Computed values

## a single Pt adatom at an A step (with a square microfacet) of Cu(111)
transition-state theory on r2SCAN+rVV10 results
remark: this method missed its lab check on barriers; the adatom is metastable, as it's lower once it enters or rearranges the surface
rate constant k(25 °C) per path for descent of the step by hopping: 3.5e-07 s⁻¹
rate constant k(100 °C) per path for descent of the step by hopping: 0.0020 s⁻¹
rate constant k(250 °C) per path for descent of the step by hopping: 37 s⁻¹
rate constant k(400 °C) per path for descent of the step by hopping: 8600 s⁻¹

## isolated Zn adatom on Al(111) at an A step (square microfacet)
transition-state theory on r2SCAN+rVV10 results
remark: this method missed its lab check on barriers; only a scale, as the barrier is under 3 kT
rate constant k(400 °C) per path for descent of the step by hopping: 1.3e+11 s⁻¹

## a single Sb adatom at a close-packed step of Ta(110)
transition-state theory on RPBE with PBEsol's prefactor results
remark: the same calculation in r2SCAN+rVV10 missed its lab check on barriers
rate constant k(25 °C) per path for descent of the step by hopping: 0.0067 s⁻¹
rate constant k(100 °C) per path for descent of the step by hopping: 5.4 s⁻¹
rate constant k(250 °C) per path for descent of the step by hopping: 11000 s⁻¹
rate constant k(400 °C) per path for descent of the step by hopping: 780000 s⁻¹

## a single Nb adatom at an A step (with a square microfacet) of Ir(111)
transition-state theory on PBEsol with r2SCAN+rVV10's prefactor results
remark: the same calculation in r2SCAN+rVV10 missed its lab check on barriers
rate constant k(25 °C) per path for descent of the step by hopping: 2.7e-07 s⁻¹
rate constant k(100 °C) per path for descent of the step by hopping: 0.0018 s⁻¹
rate constant k(250 °C) per path for descent of the step by hopping: 41 s⁻¹
rate constant k(400 °C) per path for descent of the step by hopping: 11000 s⁻¹

## single Hf adatom at a close-packed step on the W(110) surface
transition-state theory on r2SCAN+rVV10 results
remark: this method missed its lab check on barriers; the program warned about an electronic state; the slab's magnetism may be an artefact
rate constant k(25 °C) per path for descent of the step by hopping: 2.6e-19 s⁻¹
rate constant k(100 °C) per path for descent of the step by hopping: 4.2e-13 s⁻¹
rate constant k(250 °C) per path for descent of the step by hopping: 5e-06 s⁻¹
rate constant k(400 °C) per path for descent of the step by hopping: 0.042 s⁻¹

## isolated Zr adatom on Ni(111) at an A step (square microfacet)
transition-state theory on r2SCAN+rVV10 with RPBE's prefactor results
remark: this method missed its lab check on barriers
rate constant k(25 °C) per path for descent of the step by hopping: 0.0070 s⁻¹
rate constant k(100 °C) per path for descent of the step by hopping: 4.9 s⁻¹
rate constant k(250 °C) per path for descent of the step by hopping: 8500 s⁻¹
rate constant k(400 °C) per path for descent of the step by hopping: 530000 s⁻¹

## isolated Sn adatom on Rh(111) at an A step (square microfacet)
transition-state theory on r2SCAN+rVV10 with PBEsol's prefactor results
remark: this method missed its lab check on barriers; the slab's magnetism may be an artefact
rate constant k(25 °C) per path for descent of the step by hopping: 31000 s⁻¹
rate constant k(100 °C) per path for descent of the step by hopping: 1.1e+06 s⁻¹
rate constant k(250 °C) per path for descent of the step by hopping: 6e+07 s⁻¹
rate constant k(400 °C) per path for descent of the step by hopping: 5.6e+08 s⁻¹

## isolated Ni adatom on Pd(111) at an A step (square microfacet)
transition-state theory on PBEsol results
remark: the same calculation in r2SCAN+rVV10 missed its lab check on barriers
rate constant k(25 °C) per path for descent of the step by hopping: 11 s⁻¹
rate constant k(100 °C) per path for descent of the step by hopping: 2200 s⁻¹
rate constant k(250 °C) per path for descent of the step by hopping: 920000 s⁻¹
rate constant k(400 °C) per path for descent of the step by hopping: 2.6e+07 s⁻¹